According to DFT-LDA, InAlK₂Sb₂ (space group No. 8) has a formation energy of -0.37 eV/atom.
At the DFT (r2SCAN) level, PdPtNi₆ (space group No. 225) shows a formation energy of -0.02 eV/atom.
At the DFT (r2SCAN) level, CuNaBrI (space group No. 156) shows a formation energy of -1.01 eV/atom.
According to DFT-LDA, CsClF₆ (space group No. 148) has a formation energy of -1.51 eV/atom.
According to MACE-MPA-0 (machine-learned potential), V6MnCo (space group Amm2) has a formation energy of -0.13 eV/atom.
At the DFT (PBEsol) level, Au₂Sr₂AsSb (space group No. 187) shows a formation energy of -0.89 eV/atom.
According to MACE-MPA-0 (machine-learned potential), Ni₂PtCo₃ (space group No. 156) has a formation energy of 0.04 eV/atom.
At the hybrid DFT (HSE06) level, Cd₃BePb₂Se₆ (space group No. 156) shows a formation energy of -0.56 eV/atom.
According to hybrid DFT (HSE06), TaYCdSrO₆ (space group No. 216) has a formation energy of -2.51 eV/atom.
According to OFR2, Ni₄Co₃W (space group No. 139) (remark: doubtful: it includes the strain energy of another functional's geometry) has a formation energy of 0.00 eV/atom.
At the DFT (PBEsol) level, AgScLu₂O₆ (space group No. 2) shows a formation energy of -2.77 eV/atom.
At the hybrid DFT (HSE06) level, InCo₂Ge (space group No. 225) (remark: doubtful: it includes the strain energy of another functional's geometry) shows a formation energy of 0.15 eV/atom.
At the DFT-LDA level, ZnPdSrAs₂ (space group No. 119) (remark: doubtful: it includes the strain energy of another functional's geometry) shows a formation energy of -0.65 eV/atom.
At the hybrid DFT (HSE06) level, Mo₂W₆Nb₃ (space group No. 12) shows a formation energy of -0.07 eV/atom.
At the r²SCAN+rVV10 level, InHfS₂ (space group No. 166) shows a formation energy of -1.36 eV/atom.
According to hybrid DFT (HSE06), CdZn₃Mg₄Se₈ (space group No. 5) has a formation energy of -1.12 eV/atom.